DFT results

formula, space group, case, theory, remark, result, expt.
ordered Cd0.5Zn0.5O, -, "slab model of the (11-20) surface, about 8 Å thick (on the ordered crystal's own axes)", HSE06@PBE, -, calculated smallest direct gap 2.110 eV, -
4H-SiC(10-10), -, "5.4 Å film, hydrogen-capped", DFT (PBE), -, distance between the film's outermost nuclei other than H 4.448 Å; shortest distance between two atoms other than H 1.886 Å, -
Pt2Si3, P63/mmc, "(0001) surface, 18.0 Å film", PET-OMAD-S (machine-learned potential), -, surface energy 1.3 J/m², -
diamond cubic Si, "Fd-3m, cubic", "neutral Si_i, 54-atom cell", DFT (PBE), -, largest shift of a host atom 0.089 Å, -
antiperovskite Rb3OBr, -, -, DFT (PBE), -, volume 35 Å³ per atom, -
TaNbTe5Se3, P1, -, DFT (PBEsol), -, mean distance from Se to its 5 nearest neighbours 2.875 Å, -
SiTe2, "I-42d, tetragonal", -, PW91, -, highest zone-centre vibration of the computed cell 363.4 cm⁻¹, -
corundum-type Ti2O3(0001), "R-3c, rhombohedral", 6.9 Å film, RPBE, -, work function 2.5 eV, "Ti2O3 (R-3c): work function = 3.9 eV (single crystal, (10-12) face, UHV cleaved)"
Zn6P3ICl2, -, sheet, DFT (PBE), doubtful: it includes the strain energy of another functional's geometry, energy of mixing from Zn2PI and Zn2PCl as such sheets -9.273 meV/atom, -
GeSb2Se2Te2, "R3m, rhombohedral", "2D sheet, 1 layer", PBE+D2, doubtful, ionization potential 5.7 eV, -
hafnon (HfSiO4), -, -, DFT (PBEsol), -, lattice constant a 6.600 Å; lattice constant c 5.981 Å; density 6.897 g/cm³; mean distance to the nearest neighbour 1.719 Å; mean distance from Hf to its 8 nearest neighbours 2.186 Å, "a = 6.581, c = 5.967 Å, density = 7 g/cm³ (tetragonal, 298 K)"
Co3PtGeSi3, "R3, rhombohedral", -, r2SCAN meta-GGA, doubtful: it includes the strain energy of another functional's geometry, formation energy -0.3 eV per atom, -
MoSiC2, "P3m1, trigonal", "Al_Si (site 2 of 2), 1 in 8", SCAN, -, density of states within about 0.4 eV of the Fermi level 0.395 states/eV per atom, -
ordered Hf0.2Zr0.4Ti0.4N, "Immm, orthorhombic", -, RPBE, -, density of states within about 0.4 eV of the Fermi level 0.426 states/eV per atom; energy of mixing from HfZr4N5 and HfTi4N5 in the Immm structure 30.07 meV/atom, -
CoCu4, C2/m, "(100) surface, 3.7 Å film", EAM (force field), -, surface energy 1.8 J/m², -
AlGa2BNP3, "Pm, monoclinic", -, MACE-MPA-0 (machine-learned potential), -, volume 16 Å³ per atom, -